Relaxed structures from a DFT study of Si on P's site at the Al core of the 30° Shockley partial in AlP (F-43m)

They can include metastable forms and reference structures, such as a clean host or a free molecule. Learned potentials proposed many of the starting structures, and made any amorphous part.

The defect in the dipole's cell (Al288P287Si, charge -1), relaxed in r2SCAN:
576
Lattice="20.7067 -18.9869 0.9243 19.6401 18.9869 -0.847 0 0 15.4947" pbc="T T T"
P 12.066 9.081 -0.364
Al 27.737 9.883 -0.309
P 16.598 5.921 -0.199
P 23.302 5.914 -0.18
Al 18.841 6.703 -0.167
Al 25.535 6.697 -0.228
P 18.814 9.073 -0.181
P 25.513 9.072 -0.233
Al 14.32 9.864 -0.247
Al 21.054 9.858 -0.176
P 14.346 12.238 -0.223
Al 23.286 13.016 -0.172
Al 23.393 3.545 -0.113
Al 16.669 3.554 -0.134
P 21.053 12.231 -0.142
Al 16.595 13.029 -0.149
P 16.66 15.401 -0.063
P 23.307 15.39 -0.099
Al 14.694 0.4 0.037
Al 21.281 0.385 0.026
Al 18.908 16.208 -0.042
P 12.532 -0.446 0.126
Al 25.952 -2.755 0.217
Al 12.555 -2.823 0.273
P 28.297 -6.705 0.369
P 30.565 -3.475 0.36
Al 10.358 -6.084 0.451
Al 30.543 -5.866 0.457
P 10.395 -3.755 0.453
P 8.093 -6.745 0.564
Al 5.881 -2.793 0.684
Al 32.838 -2.727 0.791
P 5.932 -0.408 0.816
Al 3.774 0.43 0.922
P 39.81 -0.404 1.025
Al 37.588 0.397 1.087
P 33.015 -0.381 1.173
P 4.088 2.785 1.161
Al 6.363 3.554 1.225
P 6.421 5.925 1.325
Al 33.304 3.618 1.417
P 33.38 5.978 1.445
Al 8.681 6.688 1.499
P 9.253 -0.594 1.613
P 11.03 2.713 1.608
P 31.093 2.886 1.566
P 13.214 5.917 1.647
Al 28.879 6.763 1.59
P 28.855 9.139 1.596
Al 10.943 9.899 1.552
Al 13.27 3.545 1.721
P 26.648 5.931 1.685
Al 15.464 6.704 1.726
P 15.449 9.076 1.702
Al 24.409 9.851 1.718
P 24.396 12.225 1.748
P 17.797 2.759 1.824
P 24.515 2.758 1.826
Al 20.036 3.545 1.835
Al 26.744 3.562 1.771
P 19.963 5.915 1.776
Al 22.203 6.698 1.767
P 22.171 9.07 1.756
Al 17.695 9.863 1.754
P 17.708 12.236 1.789
Al 19.949 13.028 1.805
P 29.003 -0.426 1.85
Al 24.649 0.391 1.935
P 20.001 15.401 1.888
Al 22.237 16.205 1.865
P 15.721 -0.4 2.027
P 22.423 -0.407 1.965
Al 11.359 0.382 1.981
Al 17.944 0.394 1.98
P 18.092 -16.215 2.128
Al 20.322 -15.416 2.089
P 20.329 -3.56 2.102
Al 15.851 -2.77 2.133
Al 22.564 -2.772 2.105
P 20.396 -13.043 2.165
Al 22.633 -12.254 2.174
Al 15.948 -12.242 2.215
P 15.948 -9.869 2.249
P 22.658 -9.881 2.201
Al 18.174 -9.086 2.203
Al 24.901 -9.095 2.243
P 18.155 -6.714 2.187
P 24.893 -6.724 2.215
Al 20.387 -5.93 2.17
P 13.634 -3.573 2.231
P 27.096 -3.562 2.191
Al 29.337 -2.733 2.227
Al 31.071 0.627 2.169
Al 13.673 -5.948 2.271
Al 27.139 -5.928 2.283
Al 9.225 -2.902 2.305
P 29.41 -9.911 2.381
Al 11.463 -9.123 2.389
P 11.455 -6.751 2.409
P 31.669 -6.7 2.425
Al 6.983 -5.981 2.52
Al 33.93 -5.94 2.629
P 6.997 -3.612 2.57
Al 7.244 0.395 2.625
P 33.986 -3.573 2.713
Al 36.251 -2.779 2.805
P 2.748 -0.405 2.869
Al 0.535 0.405 2.924
P 36.467 -0.413 3.001
Al 34.242 0.367 3.101
P 7.544 2.718 3.145
P 34.389 2.756 3.319
Al 32.248 6.744 3.408
Al 9.825 3.462 3.481
Al 30.031 3.681 3.545
P 9.82 5.856 3.463
Si 29.987 6.041 3.537
P 12.066 9.078 3.511
Al 12.064 6.692 3.563
Al 25.568 6.703 3.645
P 25.528 9.079 3.644
Al 14.318 9.867 3.628
Al 27.762 9.872 3.566
P 27.849 2.729 3.691
P 14.406 2.752 3.696
Al 16.657 3.542 3.744
P 16.593 5.912 3.676
P 23.326 5.92 3.701
Al 18.839 6.699 3.707
P 18.817 9.072 3.692
Al 21.059 9.86 3.697
P 14.339 12.243 3.654
P 21.067 12.236 3.73
Al 16.588 13.03 3.727
Al 23.303 13.027 3.7
Al 27.95 0.362 3.82
P 21.165 2.757 3.78
Al 23.396 3.549 3.755
P 16.643 15.402 3.818
P 23.357 15.407 3.772
Al 18.889 16.205 3.835
P 19.088 -0.402 3.91
P 25.728 -0.422 3.901
Al 14.538 0.391 3.932
Al 21.307 0.391 3.892
P 21.433 -16.209 4.021
Al 23.678 -15.412 4.029
Al 19.208 -2.769 4.031
P 12.278 -0.411 4.047
Al 16.967 -15.422 4.078
P 17.046 -13.045 4.146
P 23.755 -13.041 4.114
Al 19.273 -12.255 4.11
P 19.292 -9.879 4.139
Al 21.527 -9.093 4.135
P 21.512 -6.721 4.116
Al 17.038 -5.927 4.127
Al 23.753 -5.938 4.139
P 16.984 -3.558 4.064
P 23.695 -3.571 4.064
Al 25.935 -2.774 4.096
Al 26.003 -12.255 4.177
P 26.037 -9.878 4.193
Al 14.831 -9.082 4.198
P 14.817 -6.713 4.189
P 28.3 -6.701 4.243
P 30.575 -3.465 4.23
Al 12.491 -2.779 4.152
P 12.627 -9.87 4.284
Al 28.287 -9.087 4.294
Al 10.306 -5.927 4.331
Al 30.547 -5.86 4.329
P 10.257 -3.514 4.342
P 8.092 -6.738 4.445
Al 5.957 -2.791 4.551
P 6.226 -0.413 4.642
Al 32.871 -2.756 4.655
Al 3.96 0.396 4.767
Al 31.137 0.624 4.763
P 39.748 -0.406 4.909
Al 37.53 0.4 4.977
P 4.12 2.766 5.025
P 33.21 -0.444 5.072
Al 6.382 3.542 5.081
P 6.43 5.918 5.187
Al 33.324 3.628 5.28
P 33.389 5.986 5.338
Al 8.686 6.688 5.366
Al 10.943 9.901 5.424
P 10.984 2.683 5.508
P 31.134 2.863 5.463
P 13.203 5.898 5.525
Al 28.871 6.775 5.493
P 28.852 9.148 5.515
Al 13.246 3.521 5.604
Al 26.732 3.562 5.604
P 19.965 5.914 5.649
P 26.648 5.933 5.596
Al 15.456 6.695 5.598
Al 22.204 6.696 5.637
P 15.445 9.069 5.573
P 22.17 9.068 5.63
Al 24.408 9.846 5.59
Al 17.693 9.859 5.625
P 24.392 12.219 5.626
P 29.181 -0.365 5.75
P 17.802 2.759 5.695
P 24.506 2.758 5.697
Al 20.04 3.545 5.707
P 17.71 12.233 5.658
Al 19.951 13.027 5.673
P 20.006 15.401 5.75
Al 22.242 16.21 5.722
P 15.739 -0.406 5.838
Al 17.956 0.392 5.822
Al 24.62 0.39 5.818
P 22.402 -0.41 5.851
P 18.078 -16.214 6.001
Al 20.311 -15.414 5.965
P 20.393 -13.041 6.041
Al 22.629 -12.247 6.049
Al 20.386 -5.931 6.048
P 20.325 -3.561 5.983
Al 15.852 -2.776 5.989
Al 22.56 -2.775 5.983
Al 15.955 -12.239 6.108
P 15.95 -9.866 6.129
P 22.658 -9.874 6.075
Al 18.175 -9.085 6.082
Al 24.903 -9.088 6.119
P 18.154 -6.714 6.068
P 24.901 -6.715 6.089
Al 13.677 -5.955 6.124
P 13.636 -3.581 6.063
P 27.118 -3.542 6.061
Al 29.365 -2.698 6.1
Al 11.236 0.372 6.066
Al 11.462 -9.129 6.209
P 11.456 -6.758 6.215
Al 27.148 -5.914 6.156
P 29.411 -9.911 6.252
P 31.667 -6.698 6.299
Al 6.979 -5.992 6.404
Al 9.196 -2.896 6.405
Al 33.926 -5.937 6.513
P 6.974 -3.628 6.483
P 33.973 -3.568 6.612
Al 36.237 -2.772 6.69
P 2.773 -0.397 6.671
Al 7.119 0.418 6.714
Al 0.553 0.405 6.751
P 36.43 -0.404 6.916
Al 34.207 0.419 7.036
P 7.505 2.754 7.042
P 9.206 -0.585 7.084
P 34.398 2.787 7.201
P 9.812 5.87 7.339
Al 32.225 6.745 7.271
Al 9.802 3.481 7.369
Al 30.015 3.64 7.381
P 29.99 6.001 7.418
Al 12.061 6.696 7.436
P 12.066 9.082 7.384
Al 27.736 9.886 7.449
P 27.827 2.782 7.55
P 16.598 5.921 7.548
Al 25.537 6.696 7.525
P 25.514 9.071 7.524
Al 14.32 9.864 7.501
P 14.347 12.238 7.525
Al 27.991 0.421 7.633
P 14.43 2.756 7.566
Al 23.392 3.544 7.63
Al 16.669 3.554 7.613
P 23.305 5.913 7.584
Al 18.841 6.703 7.578
P 18.814 9.073 7.565
Al 21.055 9.858 7.569
P 21.054 12.23 7.604
Al 16.595 13.029 7.597
Al 23.287 13.016 7.573
P 23.307 15.39 7.648
P 25.769 -0.397 7.748
P 21.16 2.753 7.657
P 16.66 15.401 7.684
Al 18.908 16.207 7.704
P 19.052 -0.403 7.791
Al 14.694 0.4 7.785
Al 21.281 0.385 7.774
P 21.44 -16.21 7.885
Al 23.686 -15.414 7.889
P 16.961 -3.56 7.94
P 23.709 -3.559 7.935
Al 19.19 -2.771 7.906
P 12.532 -0.446 7.874
Al 16.98 -15.416 7.96
P 17.062 -13.042 8.031
P 23.758 -13.042 7.979
Al 19.284 -12.25 7.991
Al 26.008 -12.264 8.044
P 19.299 -9.876 8.014
Al 21.533 -9.088 8.011
P 21.52 -6.716 7.99
Al 17.02 -5.933 8.001
Al 23.76 -5.928 8.012
Al 12.555 -2.823 8.02
Al 25.951 -2.756 7.962
P 26.038 -9.885 8.065
Al 14.811 -9.094 8.069
P 14.79 -6.72 8.065
P 28.297 -6.705 8.117
P 30.562 -3.473 8.108
P 12.58 -9.867 8.155
Al 28.287 -9.091 8.167
Al 10.358 -6.084 8.194
Al 30.543 -5.865 8.205
P 10.395 -3.755 8.202
P 8.093 -6.743 8.329
Al 5.881 -2.793 8.429
Al 32.832 -2.72 8.539
P 5.932 -0.408 8.562
Al 3.774 0.43 8.668
P 39.812 -0.405 8.772
Al 37.589 0.396 8.835
P 33.005 -0.367 8.923
P 4.089 2.785 8.908
Al 6.364 3.554 8.972
P 6.423 5.926 9.072
Al 33.312 3.616 9.16
P 33.352 5.979 9.197
Al 8.683 6.689 9.246
P 31.085 2.922 9.316
Al 10.943 9.901 9.3
P 9.253 -0.593 9.36
P 11.029 2.714 9.355
P 13.213 5.917 9.394
Al 28.887 6.756 9.351
P 15.448 9.076 9.449
P 28.863 9.121 9.366
Al 13.27 3.545 9.468
Al 26.739 3.555 9.504
P 19.957 5.914 9.525
P 26.668 5.929 9.455
Al 15.462 6.704 9.472
Al 22.193 6.7 9.516
P 22.166 9.072 9.505
Al 17.693 9.864 9.5
Al 24.401 9.856 9.465
P 17.708 12.236 9.535
P 24.392 12.229 9.497
P 29.005 -0.417 9.595
P 17.795 2.757 9.572
P 24.513 2.759 9.573
Al 20.034 3.544 9.582
Al 19.948 13.028 9.55
P 20.001 15.402 9.634
Al 22.237 16.206 9.611
P 22.425 -0.406 9.714
Al 11.358 0.383 9.729
Al 17.943 0.392 9.728
Al 24.651 0.391 9.681
Al 20.326 -15.416 9.838
P 20.329 -3.56 9.85
P 15.72 -0.402 9.775
P 18.096 -16.217 9.875
P 20.402 -13.044 9.917
Al 22.637 -12.253 9.923
P 22.659 -9.88 9.95
P 18.152 -6.717 9.935
Al 20.386 -5.93 9.918
P 27.098 -3.556 9.938
Al 15.85 -2.773 9.88
Al 22.565 -2.772 9.853
Al 31.065 0.65 9.917
Al 15.937 -12.241 9.97
P 15.942 -9.871 9.996
Al 18.171 -9.088 9.951
Al 24.902 -9.093 9.991
P 24.895 -6.721 9.963
Al 13.673 -5.951 10.015
Al 27.14 -5.924 10.03
P 13.633 -3.576 9.978
Al 29.338 -2.727 9.975
P 29.411 -9.91 10.128
Al 11.465 -9.119 10.121
Al 9.224 -2.9 10.052
P 11.452 -6.751 10.156
P 31.67 -6.697 10.172
Al 6.977 -5.971 10.271
P 6.994 -3.605 10.32
Al 33.93 -5.936 10.375
Al 7.243 0.397 10.371
P 33.983 -3.565 10.459
Al 36.251 -2.779 10.552
P 2.75 -0.404 10.616
P 36.466 -0.413 10.748
Al 0.537 0.404 10.671
Al 34.243 0.368 10.847
P 7.544 2.719 10.893
P 34.392 2.758 11.064
Al 9.825 3.462 11.228
P 9.82 5.857 11.211
Al 32.24 6.74 11.157
Al 30.037 3.683 11.29
P 29.992 6.033 11.278
Al 12.064 6.693 11.31
P 12.067 9.079 11.258
Al 27.75 9.884 11.313
P 14.404 2.751 11.444
P 27.856 2.763 11.436
P 16.588 5.911 11.423
P 23.32 5.919 11.448
Al 25.553 6.71 11.393
P 18.813 9.073 11.439
P 25.521 9.083 11.391
Al 14.318 9.868 11.375
Al 21.053 9.863 11.444
P 14.339 12.244 11.399
Al 23.298 13.031 11.448
P 21.163 2.756 11.527
Al 16.655 3.541 11.491
Al 23.393 3.548 11.503
Al 18.831 6.7 11.454
P 21.063 12.238 11.477
Al 16.588 13.03 11.474
P 23.355 15.411 11.52
P 25.743 -0.403 11.649
Al 21.305 0.389 11.639
Al 27.969 0.377 11.568
P 16.644 15.402 11.565
Al 18.89 16.205 11.582
P 19.087 -0.405 11.657
Al 14.537 0.39 11.679
P 21.436 -16.21 11.768
Al 16.973 -15.424 11.824
Al 23.681 -15.412 11.777
P 16.979 -3.566 11.812
P 23.701 -3.563 11.811
Al 19.204 -2.773 11.779
Al 25.943 -2.762 11.844
P 12.277 -0.412 11.794
P 17.043 -13.046 11.893
P 23.759 -13.04 11.862
Al 19.273 -12.254 11.857
Al 26.006 -12.253 11.924
P 19.291 -9.878 11.886
P 26.038 -9.877 11.94
Al 14.824 -9.099 11.945
Al 21.528 -9.09 11.882
P 14.805 -6.729 11.937
P 21.514 -6.718 11.863
Al 17.031 -5.937 11.874
Al 23.756 -5.932 11.886
Al 12.491 -2.78 11.899
P 12.599 -9.887 12.031
Al 28.289 -9.084 12.042
P 28.301 -6.698 11.99
P 30.575 -3.46 11.977
Al 10.305 -5.925 12.078
Al 30.547 -5.857 12.077
P 10.256 -3.513 12.089
P 8.09 -6.732 12.192
Al 5.953 -2.783 12.299
Al 32.868 -2.747 12.402
P 6.225 -0.408 12.389
Al 3.959 0.398 12.515
Al 31.13 0.649 12.51
P 39.75 -0.406 12.656
Al 37.533 0.398 12.723
P 33.198 -0.429 12.816
P 4.121 2.767 12.773
Al 6.383 3.543 12.829
P 6.431 5.919 12.935
Al 33.336 3.62 13.03
P 33.361 5.982 13.079
Al 8.687 6.688 13.113
P 31.129 2.901 13.204
Al 28.881 6.764 13.223
P 28.861 9.127 13.237
Al 10.943 9.902 13.171
P 10.984 2.683 13.255
P 13.201 5.898 13.273
P 26.664 5.933 13.322
Al 15.454 6.695 13.346
P 15.444 9.069 13.32
Al 24.4 9.852 13.338
P 17.801 2.757 13.442
P 24.505 2.76 13.444
Al 13.245 3.52 13.352
Al 26.73 3.56 13.364
P 19.958 5.913 13.393
Al 22.193 6.699 13.381
P 22.164 9.07 13.375
Al 17.691 9.86 13.374
P 17.709 12.233 13.406
P 24.387 12.223 13.372
Al 19.949 13.028 13.422
P 29.186 -0.353 13.502
Al 20.038 3.544 13.455
P 20.005 15.402 13.498
Al 22.241 16.211 13.471
P 15.738 -0.408 13.585
P 22.404 -0.408 13.597
Al 17.955 0.391 13.57
Al 24.622 0.392 13.568
P 18.081 -16.215 13.747
Al 20.314 -15.414 13.711
P 20.326 -3.561 13.73
Al 15.851 -2.778 13.736
Al 22.56 -2.773 13.73
P 20.396 -13.041 13.784
Al 15.943 -12.238 13.846
Al 22.632 -12.245 13.795
P 22.66 -9.873 13.822
Al 18.172 -9.087 13.829
P 18.151 -6.716 13.815
P 24.903 -6.711 13.836
Al 20.385 -5.931 13.795
P 13.635 -3.584 13.81
P 27.123 -3.535 13.809
Al 29.369 -2.692 13.849
Al 11.235 0.372 13.813
P 15.943 -9.868 13.877
Al 24.904 -9.086 13.866
Al 13.677 -5.957 13.874
Al 27.15 -5.91 13.904
P 29.412 -9.91 13.999
Al 11.466 -9.122 13.97
P 11.454 -6.756 13.962
P 31.667 -6.697 14.045
Al 6.972 -5.983 14.149
P 6.972 -3.621 14.228
Al 9.195 -2.895 14.153
Al 33.927 -5.936 14.258
P 33.975 -3.567 14.354
Al 36.239 -2.773 14.437
P 2.773 -0.396 14.419
Al 0.553 0.405 14.499
Al 7.118 0.419 14.462
P 36.432 -0.405 14.66
P 9.205 -0.584 14.832
Al 34.209 0.415 14.784
P 7.505 2.755 14.79
P 34.398 2.784 14.951
Al 32.228 6.745 15.039
Al 9.802 3.481 15.116
P 9.812 5.87 15.087
P 29.992 6 15.12
Al 30.017 3.64 15.151
Al 12.061 6.696 15.184
P 14.43 2.756 15.313
P 27.827 2.785 15.304
Al 27.992 0.423 15.388
P 21.16 2.753 15.403
P 19.052 -0.402 15.538
P 25.769 -0.395 15.497
P 21.439 -16.21 15.632
Al 23.686 -15.414 15.637
Al 16.979 -15.418 15.705
P 23.757 -13.042 15.726
Al 19.282 -12.251 15.729
P 21.52 -6.716 15.736
P 16.961 -3.559 15.687
P 23.71 -3.558 15.682
Al 19.19 -2.77 15.654
P 17.059 -13.042 15.762
Al 26.008 -12.264 15.791
P 19.298 -9.877 15.759
P 26.038 -9.886 15.811
Al 14.811 -9.094 15.824
Al 21.532 -9.088 15.757
P 14.79 -6.719 15.815
Al 17.02 -5.932 15.75
Al 23.76 -5.928 15.759
P 12.58 -9.866 15.909
Al 28.287 -9.091 15.914
